DFT results

YLuO4 (space group C2/m)
functional: r²SCAN+D3(BJ)-ATM
remark: doubtful
mean electron effective mass: 5.37 electron masses